Calculated properties

- Fe1 Pd1 Si4 in R-3m, (11-20) face, 7.5 Å film: GGA-PBEsol density of states within about 0.2 eV of the Fermi level 0.546 states/eV per atom
- Ga2TeSe in P-6m2: r2SCAN+D3(BJ) volume 27 Å³/atom